First-principles data

As2Te3 (P-1) by DFT (LDA) => calculated E$_{gap}$ (HOMO-LUMO) 0.174 eV
cubic InCu$_4$Sb (F$\bar{4}$3m), neutral antisite antimony on the copper sublattice (Sb$_{Cu}$), calculated in a cell of 24 atoms by DFT-HSE06 => calculated E$_{gap}$ (HOMO-LUMO) 0.000 eV
Ge5Si5C2 (P3m1), neutral Si vacancy (next to 3 C and 1 Ge), 36-atom cell by DFT-r2SCAN (remark: doubtful: the moment doesn't fit the electron count, so bands are partly filled on this k-mesh) => calculated E$_{gap}$ (HOMO-LUMO) 0.000 eV
triclinic Ga$_8$Te$_2$Se$_5$S (P1), substitutional bismuth impurity at the tellurium site (Bi$_{Te}$) (site 2 of 2), site fraction 1/4 by DFT (LDA) (remark: doubtful: the moment doesn't fit the electron count, so bands are partly filled on this k-mesh) => calculated E$_{gap}$ (HOMO-LUMO) 0.000 eV
monoclinic InBi$_3$Se$_6$ (Cm), substitutional titanium impurity at the bismuth site (Ti$_{Bi}$) (site 2 of 3), site fraction 1/9 by r2SCAN0 => calculated E$_{gap}$ (HOMO-LUMO) 1.799 eV, cell spin magnetic moment 1 μB, maximum local spin moment 0.944 μB
triclinic SnZnAg$_2$S$_3$Te (P1), substitutional iodine impurity at the tellurium site (I$_{Te}$), site fraction 1/5 by DFT-PBEsol => calculated E$_{gap}$ (HOMO-LUMO) 0.000 eV
Sn2GeSi (I212121), Sb substituting for Si, 25% Sb by DFT-HSE06 => calculated E$_{gap}$ (HOMO-LUMO) 0.000 eV
TiSn3S4Te4 (Cm), I substituting for Te (site 1 of 3), 1 in 8 by DFT-HSE06 => calculated E$_{gap}$ (HOMO-LUMO) 0.000 eV
cubic BaZrO3 (Pm-3m), H substituting for O, 1 in 24 by PBEsol0 => calculated E$_{gap}$ (HOMO-LUMO) 0.000 eV
B-Nb2O5 (C2/c), Al substituting for Nb, 1 in 8 by r2SCAN+rVV10 => calculated E$_{gap}$ (HOMO-LUMO) 1.103 eV
tetragonal In$_2$SbBi (I$\bar{4}$2d), neutral vacancy on the bismuth sublattice (V$_{Bi}$), calculated in a cell of 32 atoms by DFT-HSE06 => calculated E$_{gap}$ (HOMO-LUMO) 0.000 eV
tetragonal Al$_4$P$_2$AsSb (I$\bar{4}$), substitutional selenium impurity at the phosphorus site (Se$_{P}$) (site 1 of 2), site fraction 1/8 by DD-RSH-CAM => calculated E$_{gap}$ (HOMO-LUMO) 0.000 eV
monoclinic Bi$_2$FeF$_8$ (C2/m) by HISS => calculated E$_{gap}$ (HOMO-LUMO) 4.084 eV, maximum local spin moment 3.583 μB
orthorhombic Cu$_2$RbBr$_3$ (Cmcm), neutral vacancy on the bromine sublattice (V$_{Br}$) (5-fold site), calculated in a cell of 24 atoms by DFT-HSE06 => calculated E$_{gap}$ (HOMO-LUMO) 0.925 eV, cell spin magnetic moment 1 μB, maximum local spin moment 0.123 μB
tetragonal Ga$_2$AsBi (I$\bar{4}$2d), substitutional germanium impurity at the bismuth site (Ge$_{Bi}$), x_Ge = 25% by DFT-HSE06 => calculated E$_{gap}$ (HOMO-LUMO) 0.000 eV
monoclinic Sn$_6$S$_2$SeTe$_3$ (C2/m) by DFT-PBEsol => calculated E$_{gap}$ (HOMO-LUMO) 0.016 eV